First-principles data

Compound & Space group & Case & Theory & Remark & Result \\
\hline
LiPdIn2 & Fm-3m & - & RPBE & not checked against measurements & λ_ep 0.410; transport e-ph coupling strength λ_tr 0.425; logarithmic average phonon frequency ω_log 8.61 meV \\
N1 Zr1 & Fm3̄m & isolated 1.19 nm thick (111) slab, 9 atomic planes thick, zirconium outermost on each side & r2SCAN meta-GGA & magnetic here, unlike the bulk, perhaps spuriously & relaxed interlayer spacing d_1,2 (layers numbered from the top) 1.292 Å; relaxed interlayer spacing d_2,3 (layers numbered from the top) 1.290 Å; relaxed interlayer spacing d_3,4 (layers numbered from the top) 1.346 Å \\